{"compound": "hydroxylated alpha-Al2O3 (0001) surface with 15.3 bridging OH groups per square nanometre", "system": "reaction (O)2AlEt* + H2O → (O)2Al(OH)* + C2H6 (co-reactant's ligand exchange; following O-H* + AlEt3 → O-AlEt2* + C2H6 and then O-H* + O-AlEt2* → (O)2AlEt* + C2H6; the grafted Al is bonded to two O and one OH of the surface), 1.37 nm² cell", "method": "transition-state theory on rev-vdW-DF2//r2SCAN+rVV10", "remark": "r2SCAN+rVV10 missed its lab check on barriers", "log10 of the surface reaction rate constant in s⁻¹, starting from the adsorbed state, at 300 °C": 4.9, "log10 of the surface reaction rate constant in s⁻¹, starting from the adsorbed state, at 400 °C": 6.1}
{"compound": "zirconium disilicide", "space_group": "Cmcm, orthorhombic", "system": "manganese impurity atoms dissolved, rich limits set by the pure elements or spontaneous vacancies, ignoring other compounds", "method": "PBEsol on r2SCAN geometries", "remark": "the same calculation in r2SCAN missed its lab check", "equilibrium activation energy for diffusion by the Zr vacancy mechanism, relative to its most stable site (Zr-rich limit) [eV]": 11.01, "equilibrium Ea for Zr-vacancy-assisted diffusion from the ground-state site, Si-rich [eV]": 6.45}
{"compound": "tetragonal BaTiO3(001) film (space group P4mm) between two short-circuited IrO2-terminated SrIrO3(001) electrodes", "system": "17 cation planes thick, ending in BaO, cubic perovskite SrIrO3 strained to fit the film, abrupt single-domain model", "method": "self-consistent HSE06 on r2SCAN+rVV10 geometries", "remark": "the same calculation in HSE06 missed its lab check; a band edge is near the Fermi level in r2SCAN+rVV10, so carriers may spill into the film; a hybrid is unreliable in the metal", "n-type SBH (polarization away from the interface) [eV]": 1.78, "electron SBH at the interface on the head side of the polarization vector [eV]": 1.05, "hole barrier height for polarization directed away from the interface [eV]": 1.52, "hole Schottky barrier height with polarization pointing toward the interface [eV]": 2.26}
{"compound": "IGZO", "space_group": "P2/m, monoclinic", "system": "Al_Ga-F_i associate, with its cations ordered, net spin 3 μB at charge +2 and 2 μB at charge +1", "method": "r²SCAN", "remark": "the same atoms are lower as another defect; one charge would lose its carrier to a band; depends on the cell's size; such barriers missed their lab check, and real ones can be far lower", "non-radiative hole-capture barrier by Marcus theory, starting from charge state +1 [eV]": 0.37}
{"compound": "a 6-layer stack of BN in Ab Bc Ab Bc Ca Ab stacking", "system": "sites lettered from the bottom, anions in capitals", "method": "r2SCAN+rVV10", "remark": "not checked against measurements", "mean on-site electrostatic potential of layer 5 with respect to that of layer 4 (layers labeled from the bottom) [mV]": 122.2, "sheet density of electrons donated by layer 4 to layer 5 above [×10¹² cm⁻²]": -3.20, "mean on-site electrostatic potential of layer 6 with respect to that of layer 5 (layers labeled from the bottom) [mV]": 93.7, "sheet density of electrons donated by layer 5 to layer 6 above [×10¹² cm⁻²]": -2.94}
{"compound": "Al-vacancy defect near the interface of pseudomorphically strained Al0.5Ga0.5N on GaN(0001)", "system": "1.6 Å into the Al0.5Ga0.5N from interface 1, the Ga face, (0001), of GaN against Al0.5Ga0.5N, at a site bonded to 4 N", "method": "HSE06", "remark": "one site in one model; one charge is only metastable; the defect moves or rebonds away from this site; this method missed its lab check", "(+4/+3) charge transition level above the VBM of GaN [eV]": -0.03, "Ec − E(+4/+3), GaN [eV]": 3.24, "(+4/+3) charge transition level above the VBM of Al0.5Ga0.5N [eV]": 0.30, "Ec − E(+4/+3), Al0.5Ga0.5N [eV]": 3.85}
{"compound": "Si(100)-(2×1), with one F on each dimer atom", "system": "one impact of a neutral 25 eV Xe atom, incident along the normal, on a line that passes 1.31 Å from Si 2.5 Å below the top and 0.63 Å from Si 3.9 Å below the top, slab at 0 K, depths below the host's highest atom, negative above it", "method": "r2SCAN molecular dynamics", "remark": "one trajectory, not a mean", "potential energy gained by the system at time 67.5 fs [eV]": 2.77, "potential energy gained by the system at time 79.6 fs [eV]": 5.85, "potential energy gained by the system at time 96.1 fs [eV]": 10.46, "potential energy gained by the system at time 135.1 fs [eV]": 16.16, "potential energy gained by the system at time 297.1 fs [eV]": 17.23, "potential energy gained by the system at time 507.1 fs [eV]": 14.64}
{"compound": "Sr adatom on a free-standing 1H-MoTe2 monolayer containing a single top-layer Te vacancy", "method": "HSE06+rVV10 on r2SCAN+rVV10 geometries", "remark": "not checked against measurements; from below, a trap on the path costs more to leave; assumes that the spin changes freely", "through-layer migration barrier for an atom landing on the upper face, relative to its landing site [eV]": 4.47, "through-sheet diffusion barrier from below, starting at the landing site [eV]": 2.58}
{"compound": "unpassivated Co(0001) surface", "system": "reaction W(CO)5* → W(CO)4* + CO* (further dissociation; following W(CO)6 → W(CO)5* + CO*; the grafted W is bonded to three Co of the surface), 0.84 nm² cell", "method": "r2SCAN+rVV10", "remark": "not checked against measurements; the initial surface has a lower form", "reaction energy ΔE [eV]": 0.09, "reaction energy to the product at the most stable site found [eV]": -0.15}
{"compound": "bare AlN(10-10)", "system": "ordered monolayer of the thiol C11H22S (R-SH → RS* + H*, R = undec-10-enyl, H* on a surface anion), 2.59 molecules per nm², 2 per cell", "method": "rev-vdW-DF2", "remark": "this kind of calculation missed its lab check; such tilts were far too large", "average tilt of the tails away from the perpendicular to the surface [degrees]": 62.5}
{"compound": "non-crystalline In–Ga–Zn oxide with [In]:[Ga]:[Zn] = 2:1:3", "system": "Zn atom (bonded to 4 O; 3.56 Å from the defect) at an O vacancy holding one H (charge +1; as H on metal; the missing O was bonded to 2 In and 2 Zn; nearest metals Zn at 2.0 Å, In at 2.3 Å, In at 2.3 Å, Zn at 3.0 Å and Zn at 3.1 Å)", "method": "LAK on r2SCAN geometries", "remark": "such values missed their lab check; a learned potential made the glass", "⁶⁷Zn quadrupolar coupling constant C_Q [MHz]": -25.6}
{"compound": "2H-WSe2", "space_group": "P63/mmc", "system": "Nb on W's site next to P on Se's site, 2H polytype, at the measured lattice, charge 0", "method": "r²SCAN", "average net Bader charge of 2 tungsten atoms at a distance of 2.6 Å from the defect centre [e]": 1.05, "Bader charge of one Se atom 2.6 Å from the defect center [e]": -0.60, "average net Bader charge of 2 selenium atoms at a distance of 2.7 Å from the defect centre [e]": -0.60, "average Bader charge of 2 Se atoms 3.5 Å from the defect center (lower-valued of 2 types at that distance) [e]": -0.61, "q_Bader(Se) at 3.5 Å from the defect centre (mean of 2 atoms, higher-valued of 2 distinct sets there) [e]": -0.55, "Bader charge of one W atom 3.5 Å from the defect center [e]": 1.08}
{"compound": "Ruddlesden-Popper Ca5Ti4O13", "system": "stress-free, space group Cmc21", "method": "r2SCAN+rVV10", "remark": "not checked against measurements", "mean bond distance around Ca [angstrom]": 2.436, "length of the shortest bond to any calcium atom [angstrom]": 2.275, "Ca effective coordination number": 7, "maximum atomic displacement of Ca relative to its ideal position [angstrom]": 0.25, "mean bond distance around Ti [angstrom]": 1.952, "length of the shortest bond to any titanium atom [angstrom]": 1.917}
{"compound": "bixbyite indium(III) oxide", "system": "Ti_In-O_i associate, charge +2, spin 1/2, on the In site with 6 O at a mean 2.19 Å, about C1 symmetry, nucleus: O with 1 O at 1.31 Å, 1 Ti at 2.13 Å and 1 In at 2.27 Å, part of the defect and with the most spin", "method": "PBEsol on HSE06 geometries", "isotropic ¹⁷O hyperfine constant A_iso [MHz]": -19.8, "¹⁷O anisotropic hfi parameter (A∥ − a)/2 [MHz]": -77.4, "spin density integrated over the atom's Voronoi cell [electrons]": 0.451}
{"compound": "amorphous InZnO_x (In/Zn = 5/1)", "system": "In atom (bonded to 5 O; 2.00 Å from the defect) at an O vacancy (charge 0; the missing O was bonded to 3 In; nearest metals In at 1.6 Å, In at 1.7 Å, In at 2.0 Å and In at 3.8 Å)", "method": "LAK on r2SCAN geometries", "remark": "such values missed their lab check, which had only other elements; a learned potential made the glass", "nuclear quadrupole interaction constant C_Q(¹¹⁵In) [MHz]": -112}
{"compound": "perovskite SrTiO3 with 4 Ca for Sr and 4 Hf for Ti in 8 formula units", "system": "one quasi-random cell, stress-free, space group P1, pseudocubic axes a ≤ b ≤ c, single domain at 0 K and fixed strain", "method": "PBEsol", "remark": "the same calculation in r2SCAN+rVV10 missed its lab check; the perovskite cell's tilts and polarity may come from its cation order; seems to include a switch that may be irreversible; the cell is polar, so this may be a frozen ferroelectric's response; omits the quantum motion that keeps real SrTiO3 non-polar", "εr along a between E = −1 and +1 MV/cm": 99.0, "change in a-axis polarization from 0 to 1 MV/cm for the field polarity with the smaller response [μC cm⁻²]": 5.32, "Wst (1 MV/cm, E ∥ a, stiffer sense) [J/cm³]": 2.49, "field-induced polarization along a at 1 MV/cm (softer sense) [μC cm⁻²]": 12.04, "energy storage density at 1 MV/cm along the a axis, in the softer sense [J/cm³]": 4.42}